Simulation summary

With DFT-LDA, we obtain for Cs2 I6 Pb1 Sn1 [Pmc2₁] (ε_biax = +1.5% in the (001) plane) an electron effective mass m* of 0.48 m0.

With DFT-LDA, we obtain for Al1 Ga1 In2 O6 [P6̄m2] an electron effective mass m* of 0.24 m0.

Calculations on GaS [P63mc] with PBE+D3(BJ) (remark: doubtful) yield an electron effective mass m* of 0.48 m0.

In the lab, CsI (Pm-3m) shows an electron mass of 0.96 m_e (CsCl type, polaron mass). Calculations on CsCl-type CsI [Pm-3m] with DFT (PBE) yield an electron effective mass m* of 0.29 m0.

Calculations on anti-K2NiF4-type Sr₄P₂O with DFT (PBE) yield an electron effective mass m* of 0.29 m0.

Calculations on O6 V2 Zn1 [C2] with DFT (PBE) yield an electron effective mass m* of 3.34 m0.

Calculations on Al1 Ga2 O6 Sc1 [R3] with DFT-LDA yield an electron effective mass m* of 0.36 m0.

With DFT (r2SCAN), we obtain for Al6MoO12 [R-3] (+1.12% shear strain between [11-20] and [1-100]) (remark: doubtful) an electron effective mass m* of 6.66 m0.